Simulation summary

With DFT (r2SCAN), we obtain for Rb3MoO4F (R3m) a calculated density of 3.89 g/cc, an E_hull (compound itself excluded from the hull) of 2 meV atom⁻¹ and a cohesive energy (E_coh) of 4.64 eV per atom.

With DFT (r2SCAN), we obtain for LaTi2O5F (Cm) a calculated density of 4.59 g/cc, an E_hull (compound itself excluded from the hull) of 35 meV atom⁻¹ and a cohesive energy (E_coh) of 6.75 eV per atom.

Calculations on stannite CuZn2InSe4 with r2SCAN+rVV10 yield a calculated density of 5.57 g/cc and a cohesive energy (E_coh) of 3.30 eV per atom.

Calculations on LuBi2S4Cl (C2/m) with DFT (r2SCAN) yield a calculated density of 6.43 g/cc, an E_hull (compound itself excluded from the hull) of 35 meV atom⁻¹ and a cohesive energy (E_coh) of 3.90 eV per atom.

With r2SCAN+rVV10, we obtain for In2SnGeSe2 (R3m) a calculated density of 5.45 g/cc and a cohesive energy (E_coh) of 3.45 eV per atom.

Calculations on La2RuAl (Fm-3m) with DFT-PBEsol yield a calculated density of 7.09 g/cc and a DOS at E_F of 0.55 per eV per atom.

Calculations on BaAgBi3 (I4mm) with DFT (r2SCAN) yield a calculated density of 8.59 g/cc, an E_hull (compound itself excluded from the hull) of 96 meV atom⁻¹, a cohesive energy (E_coh) of 2.73 eV per atom and a DOS at E_F of 0.37 per eV per atom.

With rev-vdW-DF2, we obtain for BaGaSi (P-6m2) a calculated density of 4.91 g/cc and a DOS at E_F of 0.46 per eV per atom.

Calculations on CsPd5CdS2 (P4/mmm) with DFT-PBEsol yield a calculated density of 8.18 g/cc and a DOS at E_F of 0.59 per eV per atom.

With r2SCAN+rVV10, we obtain for Li5Hg2Bi (P4/mmm) a calculated density of 7.29 g/cc, an E_hull (compound itself excluded from the hull) of 68 meV atom⁻¹, a cohesive energy (E_coh) of 1.95 eV per atom and a DOS at E_F of 0.25 per eV per atom.

Calculations on LiCu (P4/mmm) with DFT (r2SCAN) yield a calculated density of 4.69 g/cc, a cohesive energy (E_coh) of 2.70 eV per atom and a DOS at E_F of 0.30 per eV per atom.

With DFT-PBEsol, we obtain for Pd6Zn2SiP (P4mm) a calculated density of 9.46 g/cc and a DOS at E_F of 0.42 per eV per atom.

With r2SCAN+U, we obtain for Li3WO4 (P-1) a calculated density of 6.19 g/cc and an E_hull (compound itself excluded from the hull) of 51 meV atom⁻¹.

With DFT (r2SCAN), we obtain for SrLuAu4 (P4/mmm) a calculated density of 13.35 g/cc, an E_hull (compound itself excluded from the hull) of 124 meV atom⁻¹, a cohesive energy (E_coh) of 4.03 eV per atom and a DOS at E_F of 0.41 per eV per atom.

Calculations on ThPaPt2 (P2_1/c) with DFT-PBEsol yield a calculated density of 15.63 g/cc and a DOS at E_F of 1.31 per eV per atom.

With DFT (r2SCAN), we obtain for Pr2Ti2O5S2 (I4/mmm) a calculated density of 4.95 g/cc and an E_hull (compound itself excluded from the hull) of -16 meV atom⁻¹.

Calculations on BaSi2 (P4332) with DFT (r2SCAN) yield a calculated density of 4.20 g/cc, an E_hull (compound itself excluded from the hull) of 21 meV atom⁻¹ and a cohesive energy (E_coh) of 4.23 eV per atom. As measured, BaSi2 (orthorhombic BaSi2 type, Pnma) has a density of 3.68 g/cm³.

Calculations on Ba4Sb2ICl (R-3m) with r2SCAN+rVV10 yield a calculated density of 4.73 g/cc, an E_hull (compound itself excluded from the hull) of 44 meV atom⁻¹ and a cohesive energy (E_coh) of 3.96 eV per atom.

With r2SCAN+rVV10, we obtain for AlSnTe (R-3m) a calculated density of 4.65 g/cc, an E_hull (compound itself excluded from the hull) of 45 meV atom⁻¹ and a cohesive energy (E_coh) of 3.49 eV per atom.

Calculations on LiCrHf2N4 (I-4m2) with DFT (r2SCAN) yield a calculated density of 9.36 g/cc, an E_hull (compound itself excluded from the hull) of 98 meV atom⁻¹ and a cohesive energy (E_coh) of 6.07 eV per atom.

With DFT-PBEsol, we obtain for Ba3SrSn3Si (Imm2) a calculated density of 5.24 g/cc and a DOS at E_F of 0.33 per eV per atom.

Calculations on Zn4TiSnO8 (Pmc21) with DFT (r2SCAN) yield a calculated density of 5.89 g/cc, an E_hull (compound itself excluded from the hull) of 29 meV atom⁻¹ and a cohesive energy (E_coh) of 4.64 eV per atom.

With r2SCAN+rVV10, we obtain for KTi3O5N (Cmcm) a calculated density of 3.47 g/cc and a cohesive energy (E_coh) of 6.37 eV per atom.

With DFT (r2SCAN), we obtain for CsRbAsP2 (Fmmm) a calculated density of 3.30 g/cc, an E_hull (compound itself excluded from the hull) of 18 meV atom⁻¹ and a cohesive energy (E_coh) of 2.78 eV per atom.

Calculations on demicheleite-(Cl) (BiSCl) (Pnma) with rev-vdW-DF2 yield a calculated density of 5.92 g/cc and an E_hull (compound itself excluded from the hull) of -35 meV atom⁻¹. Experiment gives it a density of 6.04 g/cm³ (298 K, X-ray).

With DFT (r2SCAN), we obtain for LiNi2Si (Fm-3m) a calculated density of 6.13 g/cc, an E_hull (compound itself excluded from the hull) of -47 meV atom⁻¹, a cohesive energy (E_coh) of 4.37 eV per atom and a DOS at E_F of 0.54 per eV per atom.

With r2SCAN+rVV10, we obtain for Rb2PtTe2 (Immm) a calculated density of 6.01 g/cc, an E_hull (compound itself excluded from the hull) of -53 meV atom⁻¹ and a cohesive energy (E_coh) of 3.50 eV per atom.

With DFT (r2SCAN), we obtain for ScAlB4 (P6/mmm) a calculated density of 3.48 g/cc, an E_hull (compound itself excluded from the hull) of 55 meV atom⁻¹, a cohesive energy (E_coh) of 5.88 eV per atom and a DOS at E_F of 0.18 per eV per atom.

With DFT (r2SCAN), we obtain for Be2VO3F3 (I2_12_12_1) a calculated density of 2.19 g/cc and an E_hull (compound itself excluded from the hull) of 24 meV atom⁻¹.

Calculations on Ba2HfNbO6 (P4/mmm) with r2SCAN+rVV10 yield a calculated density of 7.56 g/cc, an E_hull (compound itself excluded from the hull) of 29 meV atom⁻¹, a cohesive energy (E_coh) of 6.93 eV per atom and a DOS at E_F of 0.18 per eV per atom.

Calculations on CsIn6Sn (R-3m) with DFT (r2SCAN) yield a calculated density of 5.74 g/cc, a cohesive energy (E_coh) of 2.43 eV per atom and a DOS at E_F of 0.319 per eV per atom.

With DFT (r2SCAN), we obtain for Hf3N (P6_3/mmc) a calculated density of 13.25 g/cc, an E_hull (compound itself excluded from the hull) of 80 meV atom⁻¹, a cohesive energy (E_coh) of 6.94 eV per atom and a DOS at E_F of 0.81 per eV per atom.